- Li<sub>6</sub>CaI<sub>8</sub> (Fm-3m, cubic): r2SCAN+rVV10 density of states effective mass for electrons 2.2 m₀, N<sub>c</sub> at 300 K 8e+19 cm⁻³, spacing of the two lowest CBs 0.00 eV, valence-band hole effective mass 1.2 m₀, hole DOS mass m<sub>dh</sub> 4.4 m₀, N<sub>V</sub> (300 K) 2.3e+20 cm⁻³
- C10H12ClN3O3S (Cc): r2SCAN+rVV10 density of states effective mass for electrons 8.9 m₀, N<sub>c</sub> at 300 K 6.6e+20 cm⁻³, spacing of the two lowest CBs 0.00 eV, valence-band hole effective mass 5.5 m₀, hole DOS mass m<sub>dh</sub> 5.3 m₀, N<sub>V</sub> (300 K) 3.1e+20 cm⁻³
- Li<sub>4</sub>Cr<sub>3</sub>Sn<sub>2</sub>V<sub>3</sub>O<sub>16</sub> (P1, triclinic): r2SCAN+U density of states effective mass for electrons 18 m₀, N<sub>c</sub> at 300 K 2e+21 cm⁻³, gap to the next-higher conduction band in the same spin channel 0.02 eV, valence-band hole effective mass 18 m₀, hole DOS mass m<sub>dh</sub> 14 m₀, N<sub>V</sub> (300 K) 1.3e+21 cm⁻³
- RbCaTiF6 (Imma): r2SCAN+U density of states effective mass for electrons 11 m₀, N<sub>c</sub> at 300 K 9.4e+20 cm⁻³, gap to the next-higher conduction band in the same spin channel 0.10 eV, ΔE from CBM to opposite-spin CBM 0.59 eV, hole DOS mass m<sub>dh</sub> 25 m₀, N<sub>V</sub> (300 K) 3.1e+21 cm⁻³